Computed values

DFT-r2SCAN run on InSnBi (space group I4mm) finished: volume = 28.6 Å³/atom
DFT-r2SCAN run on Zr6CuTe2 (space group P-62m) finished: energy of formation = -0.60 eV/atom
DFT-PBEsol run on clinopyroxene NaMnGe2O6, substitutional N impurity at the O site (4-fold site), 8.33% N finished: net spin moment of the cell = 7 μB, largest spin moment on one atom = 3.154 μB
DFT-PBEsol run on HgGaTeI, substitutional Cd impurity at the Ga site in a sheet, 1 in 9 (remark: doubtful) finished: net spin moment of the cell = 0.500 μB, largest spin moment on one atom = 0.065 μB
BEEF-vdW run on TiAl5(100) surface (space group Cmmm), 7.9 Å film (remark: doubtful: it includes the strain energy of another functional's geometry) finished: surface energy = 1.41 J/m2
optB88-vdW run on BaSr2Zn(110) surface (space group P4/mmm), 8.4 Å film finished: work function = 1.10 eV
HSE03 run on Hf4FeGa (space group P4/mcc) finished: density of states within about 0.4 eV of the Fermi level = 0.729 states/eV per atom
WC run on Zn2GeTe4 (space group I-42m), (101) surface, 16.0 Å film finished: ionization energy = 5.07 eV
DFT-HSE06 run on Eu2SiS4 (space group P21/m), Lu substituting for Eu (site 2 of 2), 25% Lu (remark: doubtful) finished: net spin moment of the cell = 21 μB, largest spin moment on one atom = 6.713 μB
DFT (LDA) run on ScPt2In, (110) surface slab, about 7 Å thick, with Al for the outermost In (remark: doubtful) finished: work function = 4.36 eV
r2SCAN+D3(BJ) run on paramelaconite (Cu4O3), substitutional N impurity at the O site (site 1 of 2), 8.33% N finished: density of states within about 0.4 eV of the Fermi level = 0.230 states/eV per atom, spin polarisation near the Fermi level = -36.99 %, net spin moment of the cell = 1.001 μB, largest spin moment on one atom = 0.575 μB
DFT-r2SCAN run on AlB2-type magnesium diboride, substitutional Y impurity at the Mg site, 1 in 8 finished: substitution energy = -1.26 eV